Relaxed structures from a DFT study of a Ga vacancy near the interface of Al2O3 on As-terminated In0.5Ga0.5As(001)

They can include metastable forms and reference structures, such as a clean host or a free molecule. Learned potentials proposed many of the starting structures, and made any amorphous part.

A periodic cell (Al58As56Ga23H4In24O81, charge +1), relaxed in r2SCAN:
246
Lattice="11.849 0 0 0 11.7451 0 -0.5169 -0.4714 31.2563" pbc="T T T"
As 0.929 0.669 0.238
As 4.126 4.653 0.214
As 7.94 2.023 0.262
As 8.096 7.667 0.278
As 10.612 4.734 0.434
H 5.221 5.684 0.438
As 0.637 6.395 0.52
As 3.454 9.255 0.653
As 9.562 9.638 0.663
In 11.784 2.665 1.598
In 5.768 8.613 1.59
Ga 2.652 11.39 1.606
In 5.714 2.886 1.691
Ga 8.478 11.687 1.761
Ga 2.6 5.613 1.925
Ga 8.982 5.864 1.888
In 11.662 8.525 1.863
As 4.096 1.247 3.02
As 10.03 1.326 3.141
As 7.354 4.354 3.156
As 4.173 7.05 3.244
As 7.2 10.109 3.232
As 1.411 4.009 3.347
As 1.369 10.046 3.278
As 10.117 7.226 3.526
Ga 8.635 2.77 4.625
Ga 2.736 8.52 4.637
In 11.525 11.495 4.62
Ga 2.886 2.652 4.728
In 5.652 11.651 4.664
In 5.67 5.55 4.81
In 11.691 5.562 4.768
Ga 8.602 8.679 4.755
As 1.383 1.163 6.102
As 4.053 10.072 6.093
As 7.245 1.349 6.166
As 10.011 4.167 6.175
As 1.447 7.076 6.165
As 7.238 7.177 6.165
As 9.989 10.111 6.182
As 4.211 3.966 6.375
In 11.622 8.573 7.535
In 11.654 2.691 7.616
Ga 2.842 5.645 7.605
Ga 8.639 5.707 7.598
As 2.848 11.59 7.635
Ga 8.642 11.613 7.566
In 5.718 8.7 7.657
In 5.647 2.392 8.069
As 1.382 4.262 9.044
As 1.356 10.108 8.979
As 9.99 1.328 9.064
As 7.289 4.255 9.07
As 4.118 7.183 9.058
As 9.991 7.212 9.061
As 7.279 10.239 9.086
In 5.68 0.306 10.214
In 11.643 -0.091 10.479
Ga 8.716 2.893 10.536
In 5.749 5.784 10.532
In 11.609 5.773 10.534
Ga 2.809 8.711 10.493
Ga 8.667 8.765 10.541
Ga 2.548 3.151 10.843
As 4.244 10.31 11.738
As 1.377 7.259 11.942
As 1.363 1.399 11.982
As 7.353 1.451 11.97
As 10.088 4.272 12.037
As 7.31 7.284 11.988
As 10.092 10.204 12.003
As 4.185 4.368 12.122
Ga 2.846 -0.11 13.255
Ga 8.759 0.038 13.428
Ga 8.665 5.772 13.398
In 5.749 8.834 13.436
Ga 2.667 5.81 13.493
In -0.181 8.705 13.488
In -0.184 2.868 13.616
In 5.844 2.865 13.575
As 4.144 1.301 14.765
As 4.046 7.283 14.837
As 1.452 10.316 14.754
As 7.418 10.347 14.847
As 9.98 7.195 14.855
As 7.338 4.484 15.046
As 10.113 1.392 15.119
As 1.4 4.332 15.11
Ga 2.867 8.951 16.242
Ga 8.779 8.842 16.277
In 5.636 -0.138 16.355
Ga 2.8 2.599 16.383
Ga 8.708 2.99 16.475
In 5.512 5.833 16.497
In 11.528 5.843 16.484
In -0.073 -0.17 16.564
As 0.776 8.043 17.458
As 6.603 8.033 17.496
H 8.424 0.377 17.727
As 2.13 0.639 17.734
As 4.571 3.64 17.68
As 7.321 1.421 17.762
As 4.688 9.661 17.843
As 10.654 9.532 17.872
As 10.011 4.541 18.24
H 1.106 7.778 18.913
Al 3.032 3.975 19.415
O 9.619 -0.223 19.731
O 1.424 4.684 19.747
O 6.891 5.918 19.809
O 0.007 1.981 19.947
Al -0.145 3.768 19.861
Al 6.931 7.861 19.899
Al 1.588 1.078 20.044
Al 8.646 5.729 19.971
Al 7.462 1.77 20.202
O 6.954 9.633 20.183
O 4.528 0.352 20.324
O 8.79 7.504 20.39
Al 10.413 1.073 20.489
O 9.138 2.356 20.515
Al 8.349 10.686 20.508
O 2.776 2.498 20.55
O 3.836 5.173 20.558
Al 5.647 10.834 20.637
O 6.073 2.8 20.715
Al 4.483 1.953 20.802
O 7.144 0.185 20.948
Al 5.488 5.762 20.865
Al 2.146 5.85 21.039
O 5.465 7.531 21.073
O 1.163 -0.101 21.253
O 2.648 7.529 21.405
O 11.159 3.88 21.589
O 8.749 4.976 21.601
O 0.396 6.406 21.595
Al 9.862 8.257 21.656
O -0.287 8.911 21.828
O 9.145 9.884 21.87
Al 9.345 3.34 22.014
Al 4.158 8.326 22.011
O 4.757 10.041 22.023
O 10.515 0.762 22.27
Al 0.677 10.423 22.348
O 6.246 5.144 22.398
Al 1.095 7.87 22.381
O 4.388 2.671 22.513
Al 6.173 3.345 22.464
O 1.994 4.787 22.513
O 7.797 2.569 22.638
Al 0.188 5.011 22.631
Al 2.725 3.252 22.844
Al 7.931 5.911 22.924
O 9.304 7.172 22.985
O 1.953 9.413 23.025
Al 9.754 10.864 23.207
Al 11.421 1.858 23.341
O 1.254 2.434 23.337
Al 4.809 10.981 23.585
O 5.901 0.758 23.728
O 10.108 3.015 23.675
O 4.117 7.72 23.717
O 11.43 10.741 23.801
O 8.49 0.031 24.005
Al 7.486 1.486 24.005
O 3.549 0.514 24.134
O 1.242 7.316 24.086
O 7.105 7.078 24.221
O 6.114 3.158 24.312
O -0.392 5.178 24.326
O 8.317 4.862 24.391
O 6.154 10.027 24.382
Al 4.652 1.935 24.45
O 9.081 9.447 24.526
Al 8.829 7.725 24.623
Al 2.595 8.575 24.56
O 3.238 3.304 24.654
Al 5.411 7.187 24.784
Al 9.965 4.303 24.909
O 3.785 9.965 24.854
O -0.043 1.393 25.023
Al 7.741 10.455 24.967
Al 6.69 4.619 25.123
Al 1.515 2.371 25.245
O 5.133 5.484 25.282
Al 0.824 6.106 25.32
Al -0.126 -0.303 25.394
Al 3.032 -0.31 25.681
O 7.908 1.656 25.806
Al 3.623 4.62 25.837
O 2.476 5.886 25.945
O 1.363 10.724 25.933
O 9.585 6.966 25.961
Al 5.34 9.845 25.998
O 2.466 1.285 26.301
O 4.958 1.948 26.272
O 0.975 3.655 26.276
O 5.346 8.086 26.322
O 2.253 8.424 26.323
O 10.326 0.013 26.487
O 9.866 3.449 26.452
Al 9.546 1.651 26.592
O 7.137 10.245 26.605
Al 6.572 2.306 26.779
O 6.825 4.071 26.767
O 0.309 6.699 26.917
O 4.421 11.089 26.898
Al 10.595 7.535 27.258
O 11.161 9.231 27.28
Al 1.154 9.537 27.346
Al 3.515 2.017 27.549
O 3.531 3.838 27.466
Al 2.16 6.968 27.479
Al 1.107 3.626 28.008
Al 10.646 10.808 28
Al 5.223 7.598 28.052
Al 9.701 3.683 28.306
O 3.849 6.503 28.251
Al 7.712 9.995 28.269
O 9.391 1.906 28.367
O 6.913 2.005 28.448
Al 6.765 4.821 28.363
O 6.604 6.557 28.428
O 8.421 8.437 28.39
O 0.49 11.111 28.38
O 1.87 2.107 28.645
O 11.357 4.077 28.711
O 1.693 5.269 28.718
O 1.79 8.425 28.667
O 9.071 11.088 28.74
Al 4.765 11.19 28.663
O 8.475 4.888 28.773
O 10.356 6.732 28.85
O 4.721 9.13 28.803
O 4.467 1.312 28.91
Al 3.628 4.87 28.988
O 6.565 11.149 29.021
Al 8.448 6.827 29.102
Al 8.015 0.78 29.213
O 5.434 4.078 29.241
O 2.998 11.007 29.232
Al 1.572 0.43 29.369
Al -0.069 5.708 29.353
Al 3.078 9.238 29.604
Al 5.676 2.331 29.716
H 9.442 9.39 30.486

A periodic cell (Al58As56Ga23H4In24O81, charge +1), relaxed in r2SCAN:
246
Lattice="11.849 0 0 0 11.7451 0 -0.5169 -0.4714 31.2563" pbc="T T T"
As 7.963 2.11 0.245
As 4.148 4.81 0.24
As 0.943 0.826 0.251
As 8.12 7.785 0.284
As 10.668 4.905 0.429
H 5.251 5.844 0.408
As 0.684 6.573 0.504
As 3.481 9.402 0.652
As 9.6 9.75 0.657
In -0.008 2.853 1.614
In 5.805 8.794 1.59
Ga 2.656 11.523 1.602
In 5.748 3.036 1.655
Ga 8.535 0.062 1.763
Ga 2.628 5.813 1.941
Ga 9.025 6.004 1.887
In 11.7 8.675 1.893
As 4.123 1.4 2.975
As 10.116 1.449 3.127
As 7.402 4.487 3.122
As 4.171 7.297 3.25
As 1.403 10.199 3.319
As 7.278 10.232 3.253
As 1.403 4.261 3.386
As 10.152 7.358 3.541
In 5.69 0.057 4.599
Ga 2.919 2.846 4.631
Ga 8.73 2.915 4.565
In 5.736 5.804 4.693
In 11.58 11.648 4.693
Ga 2.761 8.72 4.753
Ga 8.694 8.816 4.821
In 11.749 5.838 4.92
As 1.495 1.386 6.08
As 7.36 1.442 6.056
As 4.15 10.299 6.148
As 4.173 4.308 6.171
As 10.053 4.293 6.171
As 7.285 7.298 6.189
As 10.098 10.209 6.281
As 1.409 7.431 6.401
Ga 8.685 -0.03 7.566
In 11.661 2.786 7.608
In 5.799 2.853 7.585
Ga 2.743 5.752 7.615
Ga 8.69 5.805 7.614
In 5.725 8.79 7.679
As 2.647 11.597 7.659
In -0.076 9.053 8.066
As 4.178 1.327 9.001
As 10.106 1.278 9.072
As 1.411 4.258 9.065
As 7.369 4.285 9.094
As 4.152 7.18 9.061
As 10.068 7.245 9.081
As 7.395 10.193 9.087
In -0.137 11.184 10.178
Ga 2.723 2.716 10.501
Ga 8.741 2.763 10.515
In 11.575 5.658 10.507
In 5.751 11.567 10.546
In 5.704 5.665 10.589
Ga 8.685 8.644 10.588
Ga 2.989 8.256 10.873
As 1.306 1.133 11.767
As 7.342 1.366 11.988
As 4.096 4.147 12.02
As 10.069 4.15 12.036
As 7.281 7.168 12.016
As 4.182 10.027 11.991
As 10.087 10.13 11.995
As 1.297 7.035 12.082
Ga 2.731 11.543 13.27
Ga 8.755 -0.068 13.439
Ga 8.643 5.644 13.401
In -0.176 2.61 13.475
Ga 2.661 5.526 13.52
In 11.611 8.633 13.521
In 5.782 2.788 13.551
In 5.754 8.571 13.629
As 4.107 1.188 14.747
As 1.41 10.198 14.8
As 3.983 7.036 14.912
As 9.943 7.082 14.856
As 7.413 10.234 14.869
As 7.305 4.363 15.047
As 10.111 1.272 15.117
As 1.333 4.09 15.084
Ga 2.833 8.797 16.243
Ga 8.758 8.72 16.303
In 5.603 11.497 16.346
Ga 2.765 2.442 16.401
In 11.506 5.697 16.435
Ga 8.691 2.874 16.459
In 5.51 5.673 16.574
In -0.108 11.451 16.613
As 0.74 7.892 17.453
As 6.565 7.934 17.497
H 8.395 0.271 17.734
As 4.531 3.478 17.727
As 2.106 0.508 17.779
As 7.297 1.319 17.761
As 4.633 9.552 17.824
As 10.628 9.389 17.902
As 9.972 4.476 18.233
H 1.071 7.597 18.903
Al 3.005 3.951 19.428
O 9.63 -0.251 19.724
O 1.403 4.668 19.741
O 6.873 5.899 19.814
O 0 1.962 19.948
Al -0.166 3.748 19.855
Al 6.916 7.85 19.898
Al 8.627 5.71 19.962
Al 1.573 1.053 20.067
Al 7.462 1.746 20.196
O 6.942 9.63 20.16
O 4.553 0.351 20.302
O 8.771 7.487 20.39
Al 10.408 1.051 20.491
O 9.133 2.333 20.512
O 3.821 5.168 20.537
Al 8.352 10.668 20.5
O 2.75 2.483 20.595
O 6.091 2.794 20.703
Al 5.66 10.839 20.662
Al 4.491 1.961 20.76
Al 5.471 5.758 20.869
O 7.159 0.169 20.97
Al 2.131 5.849 21.028
O 5.455 7.527 21.079
O 1.148 -0.11 21.283
O 2.64 7.524 21.406
O 11.147 3.871 21.58
O 8.74 4.963 21.592
O 0.387 6.4 21.59
Al 9.853 8.244 21.651
O -0.299 8.901 21.841
O 9.134 9.87 21.87
Al 9.336 3.328 22.007
Al 4.146 8.328 22.012
O 4.75 10.045 22.026
O 10.504 0.747 22.272
O 6.236 5.139 22.396
Al 1.087 7.86 22.387
Al 0.659 10.411 22.369
O 4.399 2.666 22.491
Al 6.173 3.338 22.456
O 1.988 4.774 22.491
O 7.792 2.563 22.638
Al 0.184 4.999 22.62
Al 2.717 3.224 22.788
Al 7.924 5.907 22.912
O 9.293 7.166 22.981
O 1.943 9.406 23.032
Al 9.738 10.85 23.214
Al 11.413 1.85 23.336
O 1.242 2.432 23.32
Al 4.796 10.986 23.591
O 5.894 0.758 23.741
O 10.101 3.008 23.668
O 4.109 7.73 23.719
O 11.415 10.737 23.818
O 8.48 0.029 24.011
Al 7.481 1.485 24.007
O 3.538 0.526 24.126
O 1.239 7.303 24.089
O 7.095 7.072 24.219
O 6.109 3.166 24.308
O -0.401 5.177 24.311
Al 4.642 1.949 24.441
O 8.313 4.863 24.378
O 6.14 10.021 24.381
O 9.062 9.445 24.523
O 3.228 3.313 24.626
Al 8.816 7.722 24.616
Al 2.586 8.575 24.564
Al 5.403 7.199 24.785
Al 9.959 4.304 24.891
O 3.77 9.977 24.858
O -0.045 1.407 25.022
Al 7.725 10.456 24.968
Al 6.682 4.637 25.106
Al 1.514 2.395 25.225
O 5.122 5.495 25.27
Al 0.822 6.085 25.321
Al -0.135 -0.286 25.4
Al 3.022 -0.288 25.68
O 7.904 1.675 25.802
Al 3.614 4.63 25.816
O 2.482 5.908 25.944
O 1.355 10.753 25.949
O 9.574 6.975 25.959
Al 5.326 9.859 26
O 0.976 3.696 26.248
O 2.459 1.313 26.291
O 4.947 1.978 26.266
O 5.339 8.1 26.322
O 2.237 8.446 26.324
O 9.864 3.466 26.442
O 10.316 0.033 26.486
Al 9.539 1.671 26.591
O 7.119 10.27 26.606
Al 6.564 2.336 26.761
O 6.823 4.102 26.756
O 0.304 6.708 26.91
O 4.419 11.122 26.887
Al 10.596 7.55 27.241
O 11.152 9.25 27.272
Al 1.143 9.56 27.35
Al 3.505 2.048 27.54
O 3.522 3.867 27.457
Al 2.153 6.99 27.476
Al 1.101 3.667 27.987
Al 10.628 10.824 27.998
Al 5.217 7.627 28.055
Al 9.695 3.718 28.288
O 3.841 6.537 28.251
Al 7.691 10.031 28.272
O 9.387 1.94 28.364
O 6.908 2.033 28.429
Al 6.759 4.849 28.356
O 6.596 6.585 28.443
O 8.399 8.475 28.392
O 0.464 11.132 28.4
O 1.857 2.144 28.623
O 11.35 4.114 28.695
O 1.688 5.296 28.713
O 1.782 8.451 28.669
O 9.055 11.123 28.734
Al 4.756 11.23 28.652
O 8.468 4.914 28.772
O 10.342 6.766 28.838
O 4.711 9.167 28.791
O 4.457 1.35 28.908
Al 3.619 4.906 28.981
O 6.551 11.19 29.025
Al 8.442 6.867 29.103
Al 8.014 0.821 29.205
O 5.424 4.103 29.23
O 2.978 11.05 29.19
Al 1.556 0.474 29.355
Al -0.085 5.744 29.355
Al 3.066 9.288 29.588
Al 5.68 2.361 29.697
H 9.497 9.486 30.483

A periodic cell (Al58As56Ga23H4In24O81, net moment 1 μB), relaxed in r2SCAN:
246
Lattice="11.849 0 0 0 11.7451 0 -0.5169 -0.4714 31.2563" pbc="T T T"
As 0.942 0.668 0.241
As 4.105 4.647 0.195
As 7.964 2.011 0.266
As 8.093 7.628 0.266
As 10.597 4.707 0.418
H 5.217 5.659 0.424
As 0.628 6.385 0.52
As 3.469 9.254 0.647
As 9.567 9.611 0.652
In 11.776 2.657 1.603
In 5.72 2.865 1.646
In 5.782 8.598 1.586
Ga 2.663 11.383 1.612
Ga 8.515 11.676 1.731
Ga 2.598 5.62 1.91
Ga 8.97 5.833 1.873
In 11.663 8.518 1.854
As 4.106 1.242 3.018
As 10.041 1.312 3.15
As 7.347 4.325 3.145
As 4.18 7.044 3.238
As 7.221 10.103 3.217
As 1.417 4.008 3.336
As 1.373 10.034 3.279
As 10.113 7.205 3.51
Ga 8.644 2.759 4.625
Ga 2.75 8.514 4.64
In 11.544 11.497 4.631
Ga 2.882 2.643 4.725
Ga 8.606 8.665 4.747
In 5.665 11.633 4.656
In 5.679 5.541 4.802
In 11.689 5.55 4.763
As 1.398 1.157 6.121
As 4.073 10.057 6.098
As 7.254 1.334 6.166
As 10.011 4.163 6.183
As 1.447 7.068 6.162
As 7.252 7.161 6.166
As 9.996 10.1 6.179
As 4.209 3.969 6.369
In 11.633 8.572 7.536
In 11.662 2.689 7.603
Ga 2.84 5.641 7.609
Ga 8.657 5.708 7.605
In 5.736 8.688 7.648
Ga 8.645 11.596 7.573
As 2.876 11.576 7.659
In 5.654 2.399 8.048
As 1.374 10.098 8.991
As 9.999 1.322 9.065
As 1.389 4.25 9.057
As 7.3 4.247 9.075
As 4.126 7.179 9.061
As 10.003 7.222 9.079
As 7.271 10.238 9.102
In 5.635 0.313 10.201
In 11.651 -0.101 10.477
Ga 8.714 2.873 10.543
In 5.752 5.77 10.533
In 11.614 5.765 10.539
Ga 2.817 8.698 10.504
Ga 8.673 8.769 10.55
Ga 2.575 3.123 10.836
As 4.249 10.293 11.757
As 1.371 1.386 11.988
As 7.346 1.428 11.973
As 10.088 4.261 12.043
As 1.382 7.246 11.958
As 7.312 7.276 11.992
As 10.098 10.206 12.018
As 4.188 4.363 12.135
Ga 2.85 -0.121 13.264
Ga 8.765 0.037 13.433
Ga 8.665 5.765 13.401
In 5.753 8.82 13.445
Ga 2.672 5.801 13.504
In -0.174 8.703 13.494
In -0.176 2.856 13.613
In 5.85 2.857 13.571
As 4.147 1.298 14.774
As 1.458 10.309 14.774
As 9.983 7.191 14.861
As 4.051 7.273 14.858
As 7.425 10.34 14.854
As 10.121 1.39 15.129
As 1.403 4.321 15.122
As 7.339 4.475 15.053
Ga 8.785 8.84 16.285
Ga 2.872 8.942 16.26
In 5.643 -0.144 16.355
Ga 2.802 2.591 16.393
Ga 8.72 2.991 16.476
In 5.521 5.821 16.508
In 11.531 5.839 16.485
In -0.067 -0.172 16.575
As 0.776 8.037 17.473
As 6.606 8.03 17.505
H 8.427 0.379 17.731
As 4.571 3.624 17.703
As 2.134 0.642 17.758
As 7.324 1.423 17.76
As 10.658 9.528 17.886
As 4.698 9.662 17.86
As 10.009 4.55 18.251
H 1.099 7.763 18.928
Al 3.027 3.98 19.424
O 9.614 -0.216 19.738
O 1.421 4.689 19.751
O 6.892 5.921 19.817
Al -0.151 3.776 19.866
Al 6.931 7.866 19.904
O 0.004 1.988 19.958
Al 8.647 5.734 19.979
Al 1.584 1.086 20.062
Al 7.464 1.775 20.194
O 6.954 9.636 20.192
O 4.519 0.366 20.326
O 8.788 7.51 20.397
Al 10.41 1.078 20.496
O 9.137 2.361 20.521
Al 8.343 10.694 20.515
O 2.766 2.516 20.598
O 3.834 5.18 20.563
Al 5.635 10.839 20.62
O 6.084 2.811 20.714
Al 4.491 1.97 20.796
O 7.133 0.192 20.941
Al 5.487 5.767 20.87
Al 2.143 5.859 21.042
O 5.463 7.535 21.077
O 1.156 -0.094 21.265
O 2.645 7.539 21.402
O 11.155 3.888 21.593
O 8.748 4.982 21.609
O 0.394 6.413 21.595
Al 9.858 8.266 21.661
O -0.292 8.918 21.831
O 9.142 9.893 21.876
Al 9.343 3.345 22.021
Al 4.155 8.334 22.01
O 4.75 10.049 22.016
O 10.511 0.765 22.276
O 6.245 5.15 22.402
Al 1.093 7.878 22.38
Al 0.669 10.429 22.358
O 4.402 2.679 22.511
Al 6.179 3.35 22.466
O 1.993 4.793 22.511
O 7.799 2.574 22.645
Al 0.188 5.018 22.632
Al 2.722 3.244 22.804
Al 7.93 5.918 22.93
O 9.303 7.181 22.989
O 1.949 9.42 23.025
Al 9.747 10.87 23.217
Al 11.42 1.864 23.343
O 1.25 2.441 23.321
Al 4.806 10.989 23.58
O 5.898 0.764 23.732
O 10.108 3.02 23.68
O 4.114 7.726 23.713
O 11.424 10.744 23.809
O 8.484 0.043 24.01
Al 7.478 1.497 24.017
O 3.545 0.523 24.125
O 1.24 7.321 24.081
O 7.102 7.089 24.216
O 6.118 3.16 24.312
O -0.399 5.188 24.322
Al 4.647 1.945 24.447
O 8.315 4.869 24.396
O 6.15 10.033 24.376
O 9.075 9.458 24.525
O 3.234 3.308 24.637
Al 8.824 7.736 24.624
Al 2.593 8.582 24.56
Al 5.407 7.19 24.78
O 3.782 9.973 24.848
Al 9.965 4.308 24.915
O -0.029 1.397 25.016
Al 7.733 10.465 24.968
Al 6.689 4.618 25.127
Al 1.524 2.383 25.231
O 5.131 5.486 25.274
Al 0.822 6.111 25.315
Al -0.125 -0.293 25.4
Al 3.03 -0.3 25.677
O 7.896 1.658 25.818
Al 3.615 4.624 25.826
O 2.476 5.896 25.933
O 1.365 10.732 25.93
O 9.58 6.977 25.96
Al 5.336 9.851 25.994
O 2.466 1.296 26.293
O 4.952 1.961 26.269
O 0.974 3.669 26.258
O 5.34 8.092 26.312
O 2.251 8.433 26.32
O 10.325 0.028 26.486
O 9.862 3.452 26.456
Al 9.533 1.659 26.604
O 7.13 10.246 26.602
Al 6.562 2.31 26.797
O 6.822 4.073 26.768
O 0.305 6.715 26.9
O 4.42 11.101 26.889
Al 10.592 7.544 27.256
O 11.157 9.243 27.274
Al 1.152 9.546 27.345
O 3.515 3.847 27.457
Al 2.152 6.973 27.478
Al 3.507 2.027 27.55
Al 1.11 3.643 27.993
Al 5.218 7.606 28.043
Al 10.641 10.817 28.001
O 3.844 6.513 28.238
Al 9.7 3.688 28.322
Al 7.708 10 28.268
O 9.384 1.913 28.373
Al 6.763 4.832 28.36
O 6.602 6.568 28.406
O 8.422 8.443 28.382
O 0.488 11.122 28.372
O 6.903 2.017 28.465
O 1.863 2.116 28.634
O 11.36 4.084 28.7
O 1.685 5.292 28.698
O 1.786 8.434 28.664
O 9.064 11.097 28.732
Al 4.761 11.202 28.658
O 8.474 4.899 28.762
O 10.357 6.738 28.843
O 4.717 9.14 28.788
O 4.464 1.323 28.906
Al 3.626 4.884 28.984
O 6.558 11.153 29.014
Al 8.447 6.833 29.102
Al 8.006 0.786 29.226
O 5.423 4.096 29.224
O 2.995 11.014 29.219
Al 1.569 0.439 29.369
Al -0.073 5.713 29.362
Al 3.077 9.245 29.602
Al 5.66 2.353 29.738
H 9.474 9.357 30.48

A periodic cell (Al58As56Ga23H4In24O81, charge +1, net moment 2 μB), relaxed in r2SCAN:
246
Lattice="11.849 0 0 0 11.7451 0 -0.5169 -0.4714 31.2563" pbc="T T T"
As 0.918 0.738 0.23
As 7.932 2.053 0.237
As 4.12 4.682 0.185
As 8.134 7.699 0.274
As 10.624 4.829 0.396
H 5.211 5.724 0.38
As 0.649 6.494 0.455
As 9.574 9.694 0.649
As 4.002 9.95 0.646
In 11.771 2.762 1.57
In 5.742 2.96 1.676
In 5.955 8.604 1.711
Ga 2.616 11.675 1.746
Ga 8.507 0.005 1.766
Ga 2.576 5.665 1.854
Ga 9.023 5.927 1.896
In 11.668 8.598 1.863
As 4.15 1.39 3.089
As 10.067 1.398 3.12
As 7.392 4.431 3.124
As 4.114 7.2 3.116
As 1.41 10.108 3.246
As 1.39 4.115 3.31
As 7.277 10.207 3.305
As 10.142 7.301 3.537
Ga 8.673 2.832 4.621
In 11.664 -0.06 4.665
Ga 2.844 2.762 4.737
In 5.721 5.765 4.676
Ga 2.845 8.697 4.693
In 11.724 5.661 4.809
Ga 8.7 8.798 4.831
In 5.592 11.634 4.75
As 7.289 1.385 6.112
As 1.56 1.218 6.158
As 10.038 4.226 6.175
As 4.194 4.256 6.172
As 1.473 7.212 6.154
As 7.263 7.289 6.165
As 10.115 10.231 6.21
As 3.918 10.273 6.227
Ga 8.688 -0.056 7.598
In -0.083 2.736 7.596
Ga 2.806 5.734 7.61
Ga 8.655 5.772 7.64
In 5.641 8.809 7.64
In 5.682 2.726 7.747
In -0.116 8.709 7.65
As 3.932 1.192 8.945
As 10.086 1.365 9.06
As 1.446 4.275 9.068
As 7.318 4.291 9.088
As 4.151 7.205 9.071
As 10.049 7.242 9.065
As 1.49 10.153 9.12
As 7.313 10.239 9.066
In -0.139 -0.086 10.539
In 5.689 0.01 10.525
Ga 2.903 2.788 10.504
Ga 8.735 2.852 10.528
In 11.635 5.723 10.529
Ga 8.688 8.754 10.548
In 5.728 5.761 10.588
Ga 2.799 8.638 10.572
As 1.425 1.434 11.978
As 7.371 1.427 11.997
As 10.09 4.241 12.041
As 1.37 7.181 12.001
As 7.326 7.262 11.999
As 4.22 10.103 11.963
As 10.1 10.192 12.015
As 4.142 4.278 12.063
Ga 2.804 -0.135 13.29
Ga 8.674 5.744 13.411
Ga 8.774 0.018 13.467
Ga 2.691 5.692 13.492
In -0.178 8.679 13.504
In -0.143 2.814 13.593
In 5.818 2.871 13.551
In 5.769 8.687 13.588
As 4.154 1.27 14.771
As 1.444 10.272 14.806
As 4.022 7.156 14.919
As 9.986 7.168 14.875
As 7.445 10.295 14.879
As 10.141 1.369 15.13
As 1.399 4.274 15.139
As 7.333 4.446 15.054
Ga 8.802 8.808 16.324
Ga 2.862 8.883 16.274
In 5.638 -0.175 16.355
Ga 2.803 2.546 16.395
Ga 8.714 2.953 16.463
In 11.539 5.805 16.492
In -0.078 -0.214 16.602
In 5.526 5.75 16.569
As 0.775 7.994 17.503
As 6.599 7.994 17.508
H 8.43 0.344 17.722
As 7.327 1.385 17.75
As 4.564 3.543 17.749
As 2.129 0.612 17.775
As 10.664 9.488 17.934
As 4.689 9.629 17.858
As 9.99 4.516 18.235
H 1.105 7.71 18.955
Al 3.001 3.959 19.434
O 9.587 -0.25 19.732
O 1.396 4.664 19.749
O 6.868 5.895 19.818
Al -0.173 3.74 19.854
Al 6.91 7.84 19.907
O -0.01 1.951 19.957
Al 8.626 5.707 19.964
Al 1.571 1.053 20.079
Al 7.454 1.745 20.179
O 6.927 9.608 20.195
O 4.492 0.351 20.313
O 8.768 7.48 20.393
Al 10.391 1.042 20.486
O 9.126 2.329 20.508
Al 8.315 10.666 20.515
O 3.809 5.162 20.564
Al 5.603 10.815 20.604
O 2.735 2.505 20.66
O 6.085 2.796 20.698
Al 4.49 1.962 20.762
O 7.105 0.168 20.931
Al 5.465 5.743 20.872
Al 2.116 5.84 21.043
O 5.442 7.51 21.084
O 1.148 -0.127 21.279
O 2.619 7.516 21.417
O 11.135 3.859 21.58
O 8.732 4.952 21.592
O 0.371 6.389 21.605
Al 9.842 8.24 21.651
O -0.311 8.891 21.848
O 9.122 9.865 21.873
Al 9.327 3.317 22.003
Al 4.132 8.31 22.012
O 4.717 10.029 22.006
O 10.493 0.726 22.266
O 6.232 5.125 22.402
Al 1.068 7.845 22.406
Al 0.654 10.397 22.368
O 4.408 2.644 22.499
Al 6.172 3.325 22.453
O 1.971 4.755 22.499
O 7.786 2.543 22.633
Al 0.17 4.982 22.622
Al 2.698 3.184 22.712
Al 7.919 5.894 22.91
O 9.284 7.155 22.98
O 1.921 9.386 23.053
Al 9.736 10.846 23.207
Al 11.403 1.828 23.328
O 1.233 2.401 23.296
Al 4.784 10.963 23.569
O 5.883 0.73 23.74
O 10.091 2.984 23.662
O 4.093 7.707 23.72
O 11.41 10.731 23.816
O 8.466 0.011 23.998
Al 7.465 1.467 23.999
O 3.524 0.497 24.111
O 1.223 7.281 24.111
O 7.088 7.054 24.219
O 6.11 3.136 24.307
O 11.432 5.155 24.312
Al 4.626 1.927 24.417
O 8.307 4.845 24.374
O 6.125 9.99 24.36
O 9.056 9.43 24.526
O 3.213 3.284 24.605
Al 8.807 7.709 24.613
Al 2.572 8.548 24.578
Al 5.394 7.174 24.774
Al 9.947 4.276 24.885
O 3.757 9.95 24.856
Al 7.708 10.436 24.946
O -0.048 1.398 25.018
Al 6.676 4.613 25.096
Al 1.52 2.384 25.193
O 5.115 5.468 25.26
Al 0.818 6.034 25.328
Al -0.133 -0.296 25.396
Al 3.01 -0.313 25.666
O 7.895 1.645 25.797
Al 3.604 4.599 25.789
O 2.487 5.891 25.942
O 9.562 6.955 25.954
Al 5.313 9.835 25.981
O 1.345 10.723 25.952
O 0.979 3.694 26.218
O 2.443 1.29 26.272
O 4.932 1.947 26.25
O 5.329 8.075 26.312
O 9.856 3.437 26.435
O 2.232 8.422 26.355
O 10.312 0.01 26.478
Al 9.527 1.643 26.581
O 7.102 10.249 26.587
Al 6.55 2.306 26.745
O 6.815 4.069 26.743
O 0.298 6.666 26.922
O 4.406 11.093 26.879
Al 10.59 7.523 27.226
O 11.145 9.218 27.275
O 3.51 3.835 27.435
Al 1.132 9.537 27.361
Al 3.497 2.017 27.515
Al 2.152 6.947 27.48
Al 1.099 3.64 27.96
Al 5.214 7.59 28.037
Al 10.61 10.794 27.984
Al 9.688 3.686 28.279
Al 6.754 4.811 28.339
O 3.839 6.505 28.258
Al 7.672 10.007 28.252
O 9.373 1.91 28.357
O 6.887 2.003 28.417
O 6.591 6.548 28.419
O 8.367 8.451 28.389
O 0.445 11.103 28.394
O 1.838 2.114 28.603
Al 4.742 11.212 28.638
O 11.347 4.088 28.666
O 1.687 5.272 28.687
O 1.764 8.408 28.709
O 9.037 11.095 28.719
O 8.461 4.884 28.754
O 10.321 6.742 28.819
O 4.695 9.119 28.787
O 4.435 1.318 28.896
Al 3.622 4.86 28.96
O 6.53 11.159 29.01
Al 8.426 6.832 29.067
Al 7.997 0.794 29.192
O 5.417 4.074 29.211
O 2.954 11.01 29.164
Al 1.537 0.45 29.338
Al -0.088 5.726 29.296
Al 3.062 9.253 29.562
Al 5.658 2.33 29.69
H 9.439 9.438 30.467
